DFT results

Mo(NH2)Br/β-Mo2N(001) (mixed Mo/N termination) by rev-vdW-DF2 (remark: the program warned about an electronic state) -> shortest Mo-Mo bond length at the adsorbate/surface interface 2.28 Å, nearest-neighbour Br_ads–Mo_surf distance 2.67 Å, nearest-neighbour N_ads–Mo_surf distance 2.16 Å, intramolecular Mo–Br bond length of the adsorbed species 2.55 Å, intramolecular Mo–N bond length of the adsorbed species 2.08 Å, intramolecular N–H bond length of the adsorbed species 1.03 Å
Mo((CH3)3CN)2Cl2 adsorbed on Mo(110) by rev-vdW-DF2 (remark: some starts fell apart, so it may be short-lived) -> shortest Mo-Mo bond length at the adsorbate/surface interface 2.55 Å, nearest-neighbour N_ads–Mo_surf distance 1.99 Å, nearest-neighbour Cl_ads–Mo_surf distance 2.55 Å, longest C-C bond length in the adsorbate 1.54 Å, longest Mo-N bond length in the adsorbate 1.95 Å, intramolecular C–N bond length of the adsorbed species 1.47 Å